First-principles data

crystal; space group; system; functional; remark; phonon-limited basal-plane resistivity at room temperature [μΩ·cm]; 300 K lattice-scattering resistivity along c [μΩ·cm]; electron-phonon mass enhancement parameter λ; average distance an electron travels between collisions at room temperature [nm]
Sc2SbSe; #187; -; r2SCAN meta-GGA; -; 29.73; 22.07; 0.234; 8.109
PtRhCu6; #123; -; r2SCAN meta-GGA; -; 7.557; 7.073; 0.227; 13.71
ScPtNiGa; #187; -; r2SCAN meta-GGA; -; 23.93; 48.12; 0.528; 4.545
Nb3Ru; P4/mmm; -; DFT (PBEsol); -; 7.897; 10.14; 0.301; 12.57
ZrNb2Mo3; #123; -; r2SCAN meta-GGA; -; 11.24; 17.05; 0.625; 5.885
Ta3W2Ti; #123; -; r2SCAN meta-GGA; -; 23.63; 57.45; 1.022; 3.120
Mg2Pd3Sn; #164; -; r2SCAN meta-GGA; -; 8.644; 8.217; 0.337; 13.24
TaCu2Al; #123; -; r2SCAN meta-GGA; doubtful; 34.78; 21.60; 0.460; 4.353
SrRu2P2; #139; -; r2SCAN meta-GGA; -; 22.25; 24.75; 0.290; 9.365
AuCu5; #189; -; r2SCAN meta-GGA; -; 3.245; 3.220; 0.196; 25.70
Ru2Cu; #155; on the lattice of Ru2Pt; DFT (PBEsol); doubtful; 130.8; 169.3; 1.088; 1.091
Nb4MoC2N3; #187; -; r2SCAN meta-GGA; -; 22.17; 68.64; 0.289; 6.865
RuCu2Al4; I4/mmm; -; r2SCAN meta-GGA; -; 30.23; 26.42; 0.621; 4.660
VW2NbSi8; #123; -; r2SCAN meta-GGA; -; 13.50; 41.35; 0.194; 12.71
Zr4RhGe; #97; -; r2SCAN meta-GGA; -; 264.1; 45.41; 0.681; 2.197
Ba2NiZnAs2; #187; -; DFT (PBEsol); doubtful; 77.02; 601.6; 0.889; 3.019